formula & space group & case & method & remark & result \\
\hline
bare molybdenum(110) & - & reaction RuCp2 → Ru(C5H5)* + C5H5* (RuCp2 = bis(cyclopentadienyl)ruthenium), 1.12 nm² periodic slab model & rev-vdW-DF2//r²SCAN+rVV10 & r2SCAN+rVV10 missed its lab check on barriers; a higher saddle may lie on the way; crowded by its periodic images; the adsorbed molecule has a nearly broken bond & activation barrier from the adsorbed state 1.03 eV \\
Y$_{2}$Ni$_{12}$As$_{7}$ & No. 174 & at the r2SCAN equilibrium geometry & HSE06 + Boltzmann transport with a constant mean free path & the same calculation in r2SCAN missed its lab check; so anisotropic that a polycrystal's value can lie far from the mean & initial slope dρ_H/dB of the ordinary Hall resistivity for B ∥ a at 295 K (negative if electron-like) 6.34 ×10⁻¹⁰ m³/C; initial slope dρ_H/dB of the ordinary Hall resistivity at 295 K for B ∥ c (negative if electron-like) 7.29 ×10⁻¹⁰ m³/C; ordinary Hall coefficient R$_{0}$ in the weak-field limit at 295 K, averaged over directions (negative for electron-like carriers) 6.66 ×10⁻¹⁰ m³/C \\
dehydrated surface of amorphous SiO$_{2}$ bearing strained, exposed Si centers and 1.4 free OH groups per square nanometer & - & reaction O-H* + Ge2H6 → O-GeH2(GeH3)* + H2, 1.45 nm² periodic slab model & optB88-vdW//r²SCAN+rVV10 & r2SCAN+rVV10 missed its lab check on barriers; one patch of a glass that a learned potential made; the slab has a lower form & activation barrier from the adsorbed state 1.90 eV; E$_{TS}$ relative to the separated reactants 1.22 eV \\
amorphous In-Ga oxide (In:Ga = 1:1) & - & O atom (bonded to 1 In and 3 Ga; 2.91 Å from the defect) at interstitial H (charge -1; as a hydroxyl; nearest metals Ga at 2.6 Å, In at 2.6 Å, In at 2.6 Å, In at 2.7 Å and In at 3.2 Å) & LAK on r²SCAN geometries & such values missed their lab check; a learned potential made the glass; it may ionize in a larger cell; metals trap two of the electrons, and in HSE06 such forms are almost never as stable as charge +1 & ¹⁷O C_Q 2.52 MHz \\
monoclinic (P21/c) Hf0.5Zr0.5O2 with Te on 12.5% of the cation sites & - & stress-free, one quasi-random Hf14Zr14Te4O64 cell & HSE06 & - & orientationally averaged static dielectric constant, clamped cell 22.5; smallest principal value of ε$_{r}$^S (static) 18.1; middle eigenvalue of the static dielectric tensor at fixed strain 22.5; maximum principal static dielectric constant, strain-clamped 27.0 \\
regular Si-Si bond with added 2 H near the interface of Si4O5N2 on Si(001) & - & at a depth of 1.0 Å in the Si from interface 1 & TASK & one site in one model; one charge is only metastable; the same calculation in HSE06 missed its lab check & thermodynamic transition level ε(+2/0) relative to the Si valence band maximum -0.45 eV \\
am-InGaZnO$_{4}$ & - & O atom (bonded to 1 In, 2 Ga and 1 Zn; 3.28 Å from the defect) at interstitial H (charge +1; as a hydroxyl; nearest metals Ga at 2.4 Å, In at 2.5 Å, In at 2.7 Å, In at 2.9 Å and In at 3.0 Å) & r²SCAN & such values missed their lab check; a learned potential made the glass; the sign means little, as η is near 1 & ¹⁷O C_Q -2.30 MHz; quadrupolar asymmetry parameter η$_{Q}$ 0.96 \\
clean (111) surface of iridium & - & Cl atom (bonded to B, and to Ir of the surface; one of 2 alike) of intact adsorbed BCl3, adsorbed at a surface density of 0.98 × 10¹⁴ per cm² & PBEsol ΔSCF on r²SCAN+rVV10 geometries & not checked against measurements; at best metastable, as a reacted form is lower & Cl 2p3/2 core-electron binding energy shift (ΔCEBE) relative to Cl bound to B in an isolated BCl$_{3}$ molecule once the adsorbate-free substrate's work function is added -2.48 eV \\
monoclinic HfO$_{2}$ of space group P21/c doped with La (6.25% of cation sites) and Gd (6.25% of cation sites), compensated by vacancies on 3.12% of O sites & - & no applied stress, one SQS realization with cell contents Hf$_{28}$La$_{2}$Gd$_{2}$O$_{62}$ & r²SCAN & not checked against measurements & ε$_{∞}$ (mean) 4.50 \\
Si$_{4}$O$_{5}$N$_{2}$ in non-crystalline form & - & reaction Si-N + HF → Si-F + H-N of one molecule with one Si-N bond, one representative bond, length 1.73 Å, reacting Si center with 2 O and 2 N neighbors, departing N with 3 Si at 107° and 129° relative to the bond & r²SCAN+rVV10 & a learned potential made the glass; the attacked bond doesn't fully break & calculated E$_{g}$ (Γ point, TS) 4.93 eV; calculated band gap E$_{g}$ of the simulation cell (Γ point, product) 4.90 eV \\
layered h-Al$_{0.67}$Sc$_{0.33}$N (constrained flat) doped with 4.17 cat.% Ti and with C on 4.17% of the anion sites & - & no applied stress, one SQS realization with cell contents Al$_{30}$Sc$_{16}$Ti$_{2}$C$_{2}$N$_{46}$ & r²SCAN+rVV10 & - & average effective coordination number of Al 4.5; d$_{mean}$(Al), bond length 1.980 Å; average effective coordination number of Sc 4.9; d$_{mean}$(Sc), bond length 2.115 Å; average effective coordination number of Ti 4.7; d$_{mean}$(Ti), bond length 2.016 Å \\
Si$_{2}$H$_{6}$_ads → SiH$_{3}$SiH$_{2}$_ads + H_ads on silicon-terminated tetragonal MoSi$_{2}$(112) & - & - & r²SCAN+rVV10//rev-vdW-DF2 & the same calculation in rev-vdW-DF2 missed its lab check & E$_{TS}$ − E$_{IS}$, with the adsorbed reactant as initial state 0.43 eV; apparent activation barrier, referenced to the gas-phase reactant 0.05 eV \\
Hf$_{2}$Si & No. 140 & at the r2SCAN equilibrium geometry & r²SCAN + Boltzmann transport with a constant mean free path & this method missed its lab check; a component's sign depends on the scattering that is assumed; so anisotropic that a polycrystal's value can lie far from the mean & initial slope dρ_H/dB of the ordinary Hall resistivity for B ∥ a at 295 K (negative if electron-like) -0.512 ×10⁻¹⁰ m³/C; initial slope dρ_H/dB of the ordinary Hall resistivity at 295 K for B ∥ c (negative if electron-like) 15.2 ×10⁻¹⁰ m³/C; ordinary Hall coefficient R$_{0}$ in the weak-field limit at 295 K, averaged over directions (negative for electron-like carriers) 4.72 ×10⁻¹⁰ m³/C \\
non-crystalline In–Ga–Zn oxide with [In]:[Ga]:[Zn] = 2:1:1 & - & O atom (of those within 4 Å) whose 1s level changes most at an O vacancy (charge +2) & r²SCAN with a full core hole & such values missed their lab check; a learned potential made the glass; some sites aren't minima in HSE06; some sites include a lasting rearrangement of the glass & maximum over 16 sites of the intensity-weighted mean energy of the O K-edge absorption in the 528–548 eV range, with 1 eV broadening and calibration to the measured ZnO peak 539.03 eV; 1σ of the O K-edge XANES centroid (N = 16 sites) 0.31 eV; O K-edge onset shift relative to the same atom without the defect, averaged over 16 sites -0.13 eV; chemical shift of the O K absorption edge onset relative to the same atom with no defect (bottom of the range over 16 sites) -1.05 eV; O K-edge absorption onset shift relative to the same atom without the defect, maximum over 16 sites 0.41 eV; 1σ(ΔE$_{onset}$) for O K-edge absorption over 16 sites 0.38 eV \\
isolated ZnO(0001) slab of 10 cation planes built from the P6_3mc wurtzite phase & - & no adsorbates & r²SCAN+rVV10 & this method missed its lab check; the relaxation didn't fully converge & relative change in interlayer spacing from the bulk value for cation layers 7 and 8 (layer 1 at the positive face of the polarisation) -1.2 %; relative change in interlayer spacing from the bulk value for cation layers 8 and 9 (layer 1 at the positive face of the polarisation) -1.0 %; relative change in interlayer spacing from the bulk value for cation layers 9 and 10 (layer 1 at the positive face of the polarisation) -0.5 % \\
CoSi & No. 198 & free-standing 0.66 nm thick (100) film, 12 atomic planes, top and bottom both Co/Si-terminated, each 0.87 Å from the next Co/Si layer inward as cut, ordered overlayer of 5.2 F adatoms per nm² on the upper surface & r²SCAN & not checked against measurements; magnetic here, unlike the bulk, perhaps spuriously & fluorine adsorption energy ΔE$_{ads}$ per adatom (referenced to ½ F$_{2}$, negative if favorable, without zero-point correction) -3.87 eV \\